At the PET-MAD-S 1.6 (machine-learned potential) level, SrAg2S2 (No. 164) shows a heat of formation of -1.08 eV per atom.

According to DFT-r2SCAN, trizinc divanadate (Zn3V2O8) (No. 64) has a heat of formation of -2.15 eV per atom.

At the DFT (LDA) level, Zr2TiGeO8 (No. 44) (remark: doubtful: it includes the strain energy of another functional's geometry) shows a heat of formation of -3.15 eV per atom.

At the DFT-r2SCAN level, Nb2Cr6Sn (Immm) (remark: doubtful: the reference from which the result counts may be unsound) shows a heat of formation of 0.31 eV per atom.

According to rev-vdW-DF2, NbSnS4 (No. 12) has a heat of formation of -0.79 eV per atom.

At the MS2 level, YbMgSn (P-62m) (remark: doubtful: it includes the strain energy of another functional's geometry) shows a heat of formation of -0.59 eV per atom.

At the r²SCAN+SOC level, Ti2Ga3 (P4/m) (remark: doubtful: it includes the strain energy of another functional's geometry) shows a heat of formation of -0.51 eV per atom.

According to DFT-r2SCAN, Ba2MgGa2As4 (No. 12) has a heat of formation of -0.89 eV per atom.

At the DFT-PBEsol level, BaYCuSe3 (No. 11) shows a heat of formation of -1.59 eV per atom.

According to DFT-PBEsol, MnCr2TeO8 (No. 65) (remark: not the ground state) has a heat of formation of -1.63 eV per atom.

At the DFT-HSE06 level, MnReAu2Ga4 (No. 12) (remark: doubtful: it includes the strain energy of another functional's geometry) shows a heat of formation of -0.07 eV per atom.

According to DFT-r2SCAN, Ca3ZnIn4N4 (No. 107) has a heat of formation of -0.42 eV per atom.